formula & method & remark & ε(0) \\
\hline
amorphous germanium-arsenic-antimony-tellurium (7 at.% Ge, 7 at.% As, 23 at.% Sb and 63 at.% Te) & r²SCAN & a learned potential made the glass & 45.2 \\
amorphous Zn$_{22.2}$Ge$_{12.3}$Si$_{4.1}$Ga$_{2.5}$O$_{58.8}$ & r²SCAN & a learned potential made the glass & 10.7 \\
amorphous Si$_{34.6}$Al$_{5.2}$O$_{27.1}$N$_{33.2}$ & r²SCAN & a learned potential made the glass & 7.09 \\
amorphous Al$_{30.8}$B$_6$Y$_{3.2}$O$_{60}$ & r²SCAN & a learned potential made the glass & 8.19 \\
amorphous Hf$_{28.5}$Lu$_{5.8}$O$_{65.7}$ & r²SCAN & a learned potential made the glass & 17.5 \\
amorphous Zn80Ga20 oxide & r²SCAN & a learned potential made the glass & 11.8 \\
amorphous Si$_{18.5}$B$_{17.8}$O$_{63.7}$ & r²SCAN & a learned potential made the glass & 3.56 \\
amorphous Si$_{19.9}$Al$_{15.9}$B$_4$O$_{40.9}$N$_{19.2}$ & r²SCAN & a learned potential made the glass & 6.46 \\
amorphous H45Si28C27 at 2.255 g/cm³ & r²SCAN & a learned potential made the glass & 7.10 \\
amorphous silver-silicon-sulfur (14 at.% Ag, 27 at.% Si and 59 at.% S) & r²SCAN & a learned potential made the glass & 8.20 \\
amorphous Ti$_{29.3}$Zr$_4$O$_{66.7}$ & r²SCAN & a learned potential made the glass & 29.1 \\
amorphous Si58B26Al8Zr8 oxide & r²SCAN & a learned potential made the glass & 4.56 \\
amorphous Zn$_{31}$Si$_{8.3}$Sn$_{4.4}$O$_{56.3}$ & r²SCAN & a learned potential made the glass & 11.1 \\
amorphous La$_{37.2}$Ti$_{2.4}$O$_{60.5}$ & r²SCAN & a learned potential made the glass & 24.8 \\
amorphous Al$_{28.2}$Si$_{12.1}$O$_{45.9}$N$_{13.7}$ & r²SCAN & a learned potential made the glass & 8.29 \\
amorphous Si$_{19.9}$B$_{8.8}$Mg$_{7.2}$Al$_4$O$_{48.1}$N$_{12}$ & r²SCAN & a learned potential made the glass & 6.19 \\
amorphous Zn$_{20.5}$Ge$_{12}$Si$_{7.6}$O$_{59.8}$ & r²SCAN & a learned potential made the glass & 9.21 \\
amorphous Sn$_{22.1}$In$_{13.5}$O$_{64.4}$ & r²SCAN & a learned potential made the glass & 16.7 \\
amorphous Ti$_{17.4}$Hf$_{8.7}$La$_{8.7}$O$_{65.2}$ & r²SCAN & a learned potential made the glass & 23.6 \\
amorphous Ge$_5$Si$_2$S$_3$ & r²SCAN & a learned potential made the glass & 15.8 \\
amorphous BN:H (38 at.% B, 38 at.% N and 24 at.% H, 3.210 g/cc) & r²SCAN & a learned potential made the glass & 7.92 \\
non-crystalline Y$_{0.38}$B$_{0.31}$Si$_{0.31}$O$_{1.655}$ & r²SCAN & a learned potential made the glass & 8.78 \\
amorphous Si43Y26Al24B7 oxide & r²SCAN & a learned potential made the glass & 8.32 \\
amorphous silicon-nitrogen-oxygen-hydrogen (30 at.% Si, 17 at.% N, 10 at.% O and 43 at.% H, 2.040 g/cc) & r²SCAN & a learned potential made the glass & 5.39 \\